Computed values

SiC (P63mc), Sn on Si's site at the Si core of the basal 90° Shockley partial, 4H polytype, Burgers vector 1/3⟨1-100⟩, line along ⟨11-20⟩, glide plane (0001), core structure: glide set, with the single-period reconstruction, one defect per 12.3 Å of line by HSE06 on r2SCAN geometries (remark: the same calculation in r2SCAN missed its lab check in Si) → E_b to the dislocation (E_b > 0 attractive), E_F − E_VBM = 0.76 eV 0.79 eV, E_b to the dislocation (E_b > 0 attractive), E_F − E_VBM = 2.61 eV 0.79 eV
silicon (Fd-3m), Si-site Cr impurity at the 30-degree Shockley partial dislocation, Burgers vector 1/6⟨112⟩, line along ⟨110⟩, glide plane (111), core structure: glide set, with its core atoms paired along the line, one defect per 15.4 Å of line by DFT (r2SCAN) (remark: this method missed its lab check) → dislocation binding energy with the Fermi level at the middle of the band gap, positive if attractive, defect charge 0 in the bulk and -1 at the dislocation core 0.53 eV, binding energy to the dislocation in charge state 0 (positive = attractive) 0.49 eV, binding energy to the dislocation in charge state -1 (positive = attractive) 0.92 eV
gallium(III) arsenide (F-43m), Cd_Ga at the As core of the 30° Shockley partial dislocation, Burgers vector 1/6⟨112⟩, line along ⟨110⟩, glide plane (111), core structure: glide set, with its core atoms paired along the line, one defect per 16.0 Å of line by DFT (r2SCAN) (remark: this method missed its lab check in Si; includes the potential of a charged line, which depends on the cell) → binding energy to the dislocation in charge state -1 (positive = attractive) 0.55 eV